Simulation summary

| crystal | space group | system | method | result |
|---|---|---|---|---|
| powellite (calcium molybdenum oxide) | - | +0.5% biaxial strain in the (110) plane | vdW-DF-C09 | energy relative to the unstrained cell 0.277 meV/atom; mean in-plane stress, positive in tension 0.706 GPa |
| γ-H4NBr | - | -0.75% uniaxial strain along [100] | rVV10 | energy relative to the unstrained cell 0.045 meV/atom; uniaxial stress, positive in tension -0.179 GPa |
| zinc-blende gallium mononitride | F-43m | +3% biaxial strain in the (110) plane | DFT (r2SCAN) | energy relative to the unstrained cell 26.00 meV/atom; mean in-plane stress, positive in tension 11.81 GPa |
| orthorhombic Al6P5As | C222 | +2.4% uniaxial strain along [010] | DFT (r2SCAN) | energy relative to the unstrained cell 3.526 meV/atom; uniaxial stress, positive in tension 2.320 GPa |